F-43m BAs with [Be_B] = 1.1×10²¹ cm⁻³ (3.12% of B sites), periodically repeated neutral dopants, lattice constants fixed at the undoped r2SCAN values, no SOC / LAK on r²SCAN geometries (remark: the same calculation in HSE06 missed its lab check) / hole effective mass from the plasma frequency: 0.363 m_e / plasma energy Ep without background dielectric screening: 2.08 eV
monoclinic HfO2 (space group P21/c), N on O's site next to interstitial Li, charge -1, spin 1/2, on the O site with 4 Hf at a mean 2.20 Å, about C1 symmetry, nucleus: Hf with 7 O at 2.04 to 2.26 Å, 5.76 Å from the atom with the most spin / DD-PBE0 on HSE06 geometries (remark: this charge is never the stable one) / spin density integrated over the atom's Voronoi cell: 0.014 electrons
tantalum carbide (space group Fm-3m), freestanding nanowire (growth direction [110], diameter 0.42 nm), 4 atoms per unit cell, composition Ta2C2 / RPBE on rescaled r²SCAN geometries / g(EF), electronic density of states per atom at the Fermi level: 0.346 states/(eV atom)
alpha-quartz silica (space group P3221), O-site C complexed with Si-site C, ground-state configuration in each charge state / DFT-HSE06 (remark: not checked against measurements) / (+/0) level relative to the valence band maximum: 3.31 eV
monoclinic arsenic triselenide (space group P21/c), As-site Ni, 4e site, 3-fold Se coordination, ⟨d⟩ = 2.42 Å / r²SCAN+rVV10 with HSE06 band edges (remark: a charge may not be stable; a further charge may be stable; this method missed its lab check) / lowest stable charge state: -3 e
Si0.5Ge0.5(100)-(2×1), with one H on each dimer atom, etch step (*Ge)(*Si)(*SiH)GeH + H2O2(g) → (*Si)(*SiH)GeH(OH) + *Ge(OH) (H2O2 breaking the Ge-Ge back bond), at the Ge that starts bonded to H at 1.54, Si at 2.40, Si at 2.46 and Ge at 2.44 Å, whose 2.44 Å bond breaks, 1.22 nm² cell / RPBE//r²SCAN+rVV10 (remark: not checked against measurements; one random arrangement of the alloy) / adsorption energy E_ads before reaction (negative = exothermic): 0.11 eV / ΔE_rxn from isolated reactants to product: -2.03 eV
monoclinic gallium oxide, O-site Se, at the O site with 3 Ga neighbors (average distance 1.91 Å), spin moment 0 μB in the +2 charge state and 1 μB in the +1 charge state / HISS (remark: one charge is never the lowest (negative U); this method missed its lab check) / (2+/+) level relative to the valence band maximum: 2.59 eV / (2+/+) level's depth below the conduction band minimum: 2.80 eV
amorphous ternary oxide containing indium and zinc in a mole ratio of 1 to 3, metal with a share of the trapped electrons at interstitial H (charge -1; with two electrons trapped on metals) / LAK ΔSCF on r²SCAN geometries (remark: not checked against measurements; a learned potential made the glass; without the cell's charged background, about 0.2 eV higher per unit of positive charge; most sites may ionize in a larger cell; some sites include a lasting rearrangement of the glass; most sites are probably less stable than at charge +1) / Zn 2p core-level shift (CLS) averaged over 20 Zn sites and referenced to the mean Zn binding energy in the defect-free film: -0.19 eV / Zn 2p BE shift vs. the defect-free film's Zn mean (lowest of 20 Zn sites): -0.75 eV / Zn 2p core-level shift (CLS) from the mean Zn 2p BE of the defect-free film, maximum across the 20 sites that are Zn: 0.38 eV
amorphous ternary oxide containing gallium and zinc in a mole ratio of 1 to 1, O atom (of a hydroxyl; neighbours Ga at 1.86 Å (which has 4 O), Zn at 1.97 Å (4 O); H at 0.986 Å; 0.99 Å from the defect) at interstitial H (charge +1; as a hydroxyl; nearest metals Ga at 2.4 Å, Zn at 2.4 Å, Ga at 2.7 Å, Ga at 2.7 Å and Zn at 2.9 Å) / HSE06 ΔSCF on r²SCAN geometries (remark: a learned potential made the glass; includes a lasting rearrangement of the glass; without the cell's charged background, about 0.2 eV higher per unit of positive charge) / O 1s core-level binding energy shift relative to the O average in the defect-free film: 1.35 eV
HI* scission into H* + I* over mixed Mo/Si-terminated MoSi2(110) in its tetragonal structure / harmonic transition-state theory on r²SCAN+rVV10//rev-vdW-DF2 (remark: the same calculation in rev-vdW-DF2 missed its lab check on barriers) / log10 of the forward rate coefficient in s⁻¹ at 200 °C: 11.3 / log10 of the forward rate coefficient in s⁻¹ at 300 °C: 11.6 / log10 of the forward rate coefficient in s⁻¹ at 400 °C: 11.7 / log10 of the reverse rate coefficient in s⁻¹ per surface site at 300 °C, for unit coverages of the reacting species: 0.8 / log10 of the probability of reaction per surface impingement from the gas at 300 °C: 0.0
initially bare rutile GeO2(110), after replacing 5.6 O per nm² by 2 F each, 1.07 nm² cell / r²SCAN+rVV10 (remark: sensitive to the slab's thickness) / E_VBM − E_vac for the upper half of the slab: -9.74 eV / LUMO level of the upper half of the slab relative to vacuum: -6.49 eV
wurtzite GaN (space group P63mc), Sn on Ga's site next to interstitial H, charge +1, spin 1/2, about Cs symmetry, nucleus: Sn with 3 N at 2.07 to 2.08 Å, part of the defect and with the most spin / DD-PBE0 on HSE06 geometries (remark: this charge is never the stable one) / spin density integrated over the atom's Voronoi cell: 0.384 electrons
CH3CH2I(a) → CH2CH2I(a) + H(a) on the Ir(111) surface with a preadsorbed fluorine density of 11.6 atoms/nm², surface cell area 1.03 nm² / rev-vdW-DF2 (remark: not checked against measurements) / reaction energy at infinite separation of the adsorbed species: -0.01 eV
GaP(110), otherwise clean, reaction AsH2C(CH3)3(g) + CH3* → AsHC(CH3)3* + CH4(g) (exchange with a surface group; the molecule's H atom bonds to the surface group's C atom, and the rest of the molecule stays on the surface) at a surface Ga atom, an adjacent P capped with H, A_cell = 1.25 nm² / RPBE//r²SCAN+rVV10 (remark: not checked against measurements) / adsorption energy E_ads of the reactant (negative = exothermic): -0.10 eV / energy of the separated products relative to the separated reactants: -0.29 eV / E(adsorbed products before desorption) − E(separated reactants): -0.12 eV / gaseous product desorption energy: -0.17 eV
diamond-cubic Ge (space group Fd-3m), Ga on Ge's site next to a vacancy of Ge, at the measured lattice, charge -2, spin 1/2, about Cs symmetry, nucleus: Ge with 3 Ge at 2.49 to 2.52 Å, with the most spin, mean of 2 alike / r²SCAN on HSE06 geometries (remark: probably depends on the cell's size; sensitive to the k-mesh) / spin density integrated over the atom's Voronoi cell: 0.153 electrons
gas-phase dissociative ionization e⁻ + Mo(acac)3 → Mo(acac)2 + acac⁺ (rearranged) + 2 e⁻, acac: acetylacetonato / B2GP-PLYP-D3(BJ)//ωB97X-D3(BJ) (remark: not checked against measurements) / Eth (thermochemical, 0 K): 12.56 eV
Si on Hf's site near the interface of monoclinic HfO2(001) on amorphous SiO2, 0.4 Å into the monoclinic HfO2 from interface 2, at a site bonded to 7 O / DFT-HSE06 (remark: one site in one model; a metastable level; includes a wider rearrangement of the stack; this method missed its lab check; includes rebonding) / E_opt(+1→0) above the valence-band top of monoclinic HfO2: 2.56 eV / Franck-Condon relaxation energy in charge state 0 after the vertical transition from +1: 1.58 eV / ΔQ = (Σ mi ΔR_i²)^½ between charge states +1 and 0: 9.6 amu^½ Å
*MoNBr2 + *H → *MoNBr + *HBr over Mo/N-terminated β-phase Mo2N(001) / RPBE//rev-vdW-DF2 (remark: this method puts whole depositions too far uphill) / reaction energy at infinite separation of the adsorbed species: 1.62 eV
Ga7AlAs8 (space group F-43m), Cu on Ga's site, an ordered alloy, on the 4a site with 4 As neighbours at a mean 2.46 Å / DFT-r2SCAN / Bader charge on Cu for defect charge state q = 0: 0.28 e / Bader charge on Cu for defect charge state q = -1: 0.26 e / Bader charge on Cu for defect charge state q = -2: 0.20 e
MoHCl3 + H2 → MoH2Cl2 + HCl TS (protolysis, gas phase), triplet channel / ωB97X-D3(BJ) / interatomic distance R(Mo-Cl) of the cleaving bond: 2.56 angstrom / Mo-Cl Mayer bond order (breaking bond): 0.57 / hydrogen–hydrogen separation in the breaking bond: 1.12 angstrom / Mayer bond order (MBO) of the H–H bond being broken: 0.27 / r_Mo–H (forming bond): 1.76 angstrom / Mayer bond order of the forming Mo-H bond: 0.66
wurtzite zinc oxide, Zn-site Au, spin state with total moment 0 μB for defect charge +1 and 1 μB for defect charge 0 / HISS (remark: a lower electronic state was found; one vibration describes it poorly; such barriers missed their lab check, and real ones can be far lower) / classical barrier for electron capture at charge state +1 (configuration-coordinate diagram): 0.00 eV / Marcus activation energy for electron capture by the defect in charge state +1: 0.00 eV / height of the crossing point above the initial-state minimum in the configuration coordinate diagram, hole capture at q = 0: 0.00 eV / Marcus barrier for hole capture in charge state 0: 0.01 eV
B1 magnesium oxide, Mg-site Ga complexed with a vacancy on the Mg sublattice, ground-state configuration in each charge state / DD-r²SCAN (remark: not checked against measurements) / V_rel (q = 0): 0.0 Å³
cubic Y2O3 (space group Ia-3), F on O's site next to Hf on Y's site, charge -1, spin 1/2, on the Y site with 6 O at a mean 2.28 Å, about C1 symmetry, nucleus: Y with 5 O at 2.22 to 2.36 Å and 1 F at 2.32 Å, with the most spin / r²SCAN on HSE06 geometries / spin density integrated over the atom's Voronoi cell: 0.203 electrons
distorted cubic TaN(100) without adsorbates, Cl atom (bonded to Si, and to Ta of the surface; Cl-Si 2.28 Å, Cl-surface Ta 2.62 Å; one of 2 alike) of intact adsorbed Si2Cl6, adsorbed at an areal density of 0.65/nm² / RPBE ΔSCF on r²SCAN+rVV10 geometries (remark: not checked against measurements; the thin slab distorts; the surface is metastable, as it has a lower form; partly dissociated, with a bond stretched by over 18%; the slab is probably too thin, so it may be 0.4 eV off) / ΔBE(Cl 2p3/2) vs. Cl bonded to Si in Si2Cl6(g) (adsorbate-free surface work function Φ added): -3.27 eV
the reaction Sc(Me-amd)Cp2* → Sc(CH3NC(CH3)NCH2)Cp2* + H* on Al/Sc-terminated Al3Sc(111) precovered with 2.0 (Cp) per nm², 2.03 nm² cell, Me-amd: N,N'-dimethylacetamidinate / optB88-vdW//rev-vdW-DF2 (remark: the same calculation in rev-vdW-DF2 missed its lab check on clean surfaces' barriers) / energy barrier for the surface reaction from the adsorbed initial state: 1.14 eV / ETS(covered) − ETS(clean), both relative to the gas phase: -0.07 eV
pristine Ta(110), ordered monolayer of the thiol C11H25NS (R-SH → RS* + ½ H2, R = 11-aminoundecyl), grafting density 5.21 molecules/nm², 2 per simulation cell / r²SCAN+rVV10 on rev-vdW-DF2 geometries (remark: this kind of calculation missed its lab check; such changes were mostly too negative) / work-function modification Δϕ due to the coating: -2.32 eV
the aqueous cleavage of the Si-C bond of Si(OH)F2-CH3 (a cluster model of a low-k organosilicate) by H3PO4, 3 further explicit waters, etchant at 1 mol/L, associative path / r²SCAN-D4/SMD//B3LYP-D4 (remark: this method missed its lab check) / G_rel of the reactant complex (RC) at 25 °C, with the infinitely separated reactants set to zero: 11.7 kJ/mol / ΔG of TS1 for Si-O bond formation at 25 °C with respect to the separate reactants: 42.1 kJ/mol / free energy ΔG of the reaction intermediate referenced to infinitely separated reactants (adduct, 25 °C): 34.6 kJ/mol / Gibbs free energy change from the separate reactants to transition state 2 (Si–C bond rupture with 2 H transfers) at 25 °C: 145.2 kJ/mol / free energy of the product complex with respect to the isolated reactants at 25 °C: -57.7 kJ/mol
amorphous In-Ga-Zn oxide (In:Ga:Zn = 5:1:6), In atom (neighbours O at 2.08, 2.11, 2.14, 2.17 and 2.20 Å; nearest metal Zn at 3.06 Å; 4.86 Å from the defect) at an O vacancy with one H 2.7 Å away (charge 0; as H on metal; the missing O was bonded to 2 In and 2 Zn; the metals nearest to the vacant site are In at 2.0 Å, Zn at 2.0 Å, In at 2.2 Å, Zn at 2.7 Å and Ga at 3.6 Å) / HSE06 on r²SCAN geometries (remark: a learned potential made the glass; this form is never the stable one in HSE06) / integrated s spin density within the atom's PAW sphere: 0.001 electrons / p contribution to the atom's net spin in its projector augmented-wave (PAW) sphere: 0.001 electrons / d-projected spin population within the atomic PAW sphere: 0.000 electrons
amorphous 1:3:6 indium-gallium-zinc oxide, Ga atom (bonded to 4 O; 3.00 Å from the defect) at interstitial H (charge -1; as a hydroxyl; nearest metals Zn at 2.6 Å, Zn at 2.7 Å, Zn at 2.9 Å, Ga at 3.0 Å and In at 3.2 Å) / DFT-r2SCAN (remark: not checked against measurements; a learned potential made the glass; it may ionize in a larger cell; metals trap two of the electrons, and in HSE06 such forms are almost never as stable as charge +1; without the cell's charged background, about 0.2 eV higher per unit of positive charge; with the core hole its sign may differ) / initial-state Ga 1s core-level binding energy shift relative to the Ga average in the defect-free film: -0.10 eV / change in the atom's initial-state Ga 1s binding energy on introducing the defect: 0.08 eV
interstitial carbon close to the interface of Al2O3 with the (0001) face of 4H-SiC, 0.5 Å past interface 2 into amorphous Al2O3 on the 4H-SiC(000-1) C face, bonds to 1 C and 3 Si when charged +2, to 2 Al, 1 C and 1 Si when charged -4 / HISS (remark: one site in one model; a metastable level in HSE06; includes a wider rearrangement of the stack; its depth differs with its charge; the same calculation in HSE06 missed its lab check) / defect level (+2/+1) above EV of 4H-SiC: 1.40 eV / defect level (+1/0) above EV of 4H-SiC: 0.94 eV
gaseous MgCp(tBu), name: (tert-butyl)(cyclopentadienyl)magnesium / B2GP-PLYP-D3(BJ)//ωB97X-D3(BJ) (remark: not checked against measurements) / VIE: 7.70 eV / adiabatic ionisation energy: 6.96 eV
heavily Tl-doped 4H-SiC (P6_3mc) with 2.78% substitution on the Si sublattice (1.3×10²¹ cm⁻³), periodic array of neutral dopants, site beside 4 C (hexagonal), at the undoped r2SCAN lattice, a competing form, moved to the site beside 4 C (quasi-cubic), site symmetry 3m / DFT-r2SCAN (remark: not checked against measurements) / energy above the most stable configuration (3m site symmetry): 0.10 eV / average Tl nearest-neighbor distance: 2.162 angstrom / shortest distance from Tl to an atom in its first coordination shell: 2.133 angstrom / maximum nearest-neighbour distance of Tl: 2.172 angstrom / displacement of the Tl atom from its ideal lattice site: 0.06 angstrom / spin magnetic moment per dopant atom: 0.78 Bohr magnetons